Computed values

HSE03 run on B2SbAs (space group P-4m2) (remark: doubtful: it includes the strain energy of another functional's geometry) finished: mixing enthalpy with respect to F-43m BAs and F-43m BSb = 64.72 meV per atom